Computed values

LDA predicts that Ga₆Cd₄O₁₂S (I4̄3m) has a calculated band gap of 1.9 eV.
GGA-PBEsol predicts that InYAl2N4 (P3m1) (+1.5% biaxial strain in the (0001) plane) has a lowest optical phonon at the zone centre (negative if imaginary) of 59.12 cm⁻¹, a mean electronic relative permittivity of 6.400 and a long-wavelength refractive index (mean over directions) of 2.530.
HSE gives CuAg5As2S8 (C2) (at 1 GPa) a lattice constant a of 8.061 Å, a lattice constant b of 10.69 Å, a lattice constant c of 8.074 Å, a density of 4.817 g/cm³, a mean distance to the nearest neighbour of 2.301 Å and a shortest distance from As to its first shell of neighbours of 2.166 Å.
PET-MAD-S 1.6 (machine-learned potential) gives AlIn₆As₆P (R3m) (under biaxial strain of -3% in the (0001) plane) an energy relative to the unstrained cell of 19.56 meV/atom and a mean in-plane stress, positive in tension of -3.988 GPa.
HSE predicts that Au₃Ta (P6̄m2) has a volume of 18 Å³ per atom.
LDA gives Cu₇Cr (Fm3̄m) a density of states within about 0.2 eV of the Fermi level of 0.412 states/eV per atom, a spin polarisation near the Fermi level of -19.73 % and a largest spin moment on one atom of 2.987 μB.
HSE predicts that Mg5NiIn (P4/mmm) (-1.5% biaxial strain in the (001) plane) has a density of states within about 0.2 eV of the Fermi level of 0.299 states/eV per atom.
LDA gives L12 AlFe₃ (Pm3̄m) a net magnetic moment of 1.6 μB per atom. Experiment gives AlFe3 (Fm-3m) a saturation moment per atom of 1.3 μB.
LDA (VWN) gives HgCu₅ (Cmmm) a density of states within about 0.2 eV of the Fermi level of 0.292 states/eV per atom.
Stillinger-Weber (force field) predicts that Zn₄SSeTe₂ (P4̄m2) has a bulk modulus of 82 GPa.
GGA-PBEsol gives full-Heusler GaCo₂Zr (Fm3̄m) (under biaxial strain of -1% in the (001) plane) a calculated band gap of 0.0 eV.
r²SCAN predicts that Ag2CuAlSe4 (I-4) (+2.4% uniaxial strain along [001]) has a lattice constant a of 5.769 Å, a lattice constant c of 11.45 Å, a density of 5.423 g/cm³, a mean distance to the nearest neighbour of 2.441 Å, a shortest distance from Ag to its first shell of neighbours of 2.597 Å and a longest distance from Ag to its first shell of neighbours of 2.604 Å.